When HfGeO4 in I-4m2 is calculated with M11, the calculated bandgap is 10.43 eV.